HISS predicts that ScGdO2 [R-3m] (pressure: 12 GPa) has a magnetic moment per atom of 1.8 μB per atom. hybrid DFT (HSE06) gives Sn3NiBa [I4mm] a lowest optical phonon frequency at Γ (imaginary shown as negative) of 75.52 cm^-1. DFT (r2SCAN) predicts that NaAuPbTe2 [P2/c] has a heat of formation of -0.6 eV atom⁻¹. PBEsol+U gives PbCd2O4 [C2/m] (remark: doubtful: the gap is so narrow that the bands may be inverted) a mh* (harmonic average over directions) of 1.172 mₑ.